Simulation summary

crystal	space group	system	theory	remark	result
BaCa2MgSnSiO8	P3	-	optPBE-vdW	-	volume per atom 14 A^3/atom
Nb$_2$AsP	Pc	Vac$_\text{Nb}^{0}$ (next to 4 As and 2 P), 32-atom supercell, elemental reference states	PBEsol	-	defect formation enthalpy ΔH$_f$ 4.0 eV
Ti$_{13}$Ba$_2$O$_{22}$	Cmce	S$_\text{O}$ (site 5 of 7), substituted fraction x = 1/44	LDA	doubtful: it includes the strain energy of another functional's geometry	ΔE$_{sub}$ 4.7 eV
NpIrSn	P-62m	(10-10) surface, 19.0 Å film	LDA	-	electronic DOS in a window of about ±0.2 eV centered on the Fermi energy 2.708 states/eV per atom; spin polarisation of the electronic states near the Fermi level 83.85 %; maximum spin magnetic moment on a single atom 3.406 Bohr magnetons
Zn$_2$Cd$_3$Se$_5$	Cm	-	r2SCAN+D3(BJ)-ATM	-	E$_f$ -0.8 eV per atom
Pt$_3$TeS$_2$Se$_3$	P3m1	Vac$_\text{S}^{0}$ (site 1 of 2), 36-atom supercell	r2SCAN+D3(BJ)	-	average outward displacement of the defect's nearest neighbors 0.050 Å; greatest distance moved by any host atom 0.149 Å
Au$_2$Mg$_5$Ba	Immm	Ca$_\text{Mg}$ (2-fold site), substituted fraction x = 1/20	r²SCAN	-	electronic DOS in a window of about ±0.4 eV centered on the Fermi energy 0.534 states/eV per atom
AlZnAg$_2$Te$_4$	I$\bar{4}$	In$_\text{Al}$, substituted fraction x = 1/4	r²SCAN	-	lattice parameter a 6.327 Å; length of lattice vector c 12.24 Å; mean dopant-site bond length (CN = 4) 2.801 Å; per-atom volume change ΔV/V$_0$ 1.223 %